First-principles data

With transition-state theory on HSE06-D3(BJ)//r2SCAN+rVV10, we obtain for the reaction O-H* + SiH2I2 → O-SiHI2* + H2 on amorphous SiO2 with 4.1 OH/nm² (1.45 nm² periodic slab, gas held at 10 Pa) (remark: r2SCAN+rVV10 missed its lab check on sticking probabilities; one patch of a glass that a learned potential made; the slab has a lower form; with estimated vibrations) a log10(net TOF / s⁻¹) at 150 °C, without competing reactions of -7.2, a log10(net TOF / s⁻¹) at 250 °C, without competing reactions of -6.0, a log10(net TOF / s⁻¹) at 350 °C, without competing reactions of -5.2 and a log10(net TOF / s⁻¹) at 450 °C, without competing reactions of -4.6.